crystal & space group & case & functional & remark & result \\
\hline
monoclinic Sc$_{4}$AlInN$_{6}$ & C2/m & - & SevenNet-l3i5 (machine-learned potential) & - & volume 11.3 Å3/atom \\
trigonal PbSbAsO$_{6}$ & P$\bar{3}$1c & under biaxial strain of +2.4% in the (0001) plane & DFT-PBE & doubtful: it includes the strain energy of another functional's geometry & strain energy E$_{s}$ 2.318 meV per atom \\
orthorhombic VTaSi$_{2}$ & Cmmm & - & PET-MAD-S 1.6 (machine-learned potential) & - & volume 14.3 Å3/atom \\
monoclinic Sc$_{2}$Al$_{3}$B$_{3}$N$_{8}$ & Pm & - & DFT-PBEsol & - & unit cell dimension a 5.448 Å; unit-cell parameter b 2.989 Å; cell length c 9.262 Å; theoretical density 3.472 g/cm^3; mean nearest-neighbor separation 1.718 Å; cell angle beta (conventional cell) 90.26 ° \\
tetragonal ZnSnO$_{2}$ & P4mm & - & rev-vdW-DF2 & - & calculated min. direct gap 1.921 eV \\
HfZrTi2O8 & P2 & - & r2SCAN0 & - & calculated energy gap 5.39 eV \\
tetragonal TiNiZn$_{2}$ & P4/mmm & - & SevenNet-0 (machine-learned potential) & doubtful: it relaxed to a cell whose proportions differ from the given one's by over 8% & bulk modulus 138 GPa \\
hexagonal Rb$_{5}$NaSe$_{3}$ & P$\bar{6}$2m & - & DFT-PBE & - & m$_{e}$* 0.27 m0 \\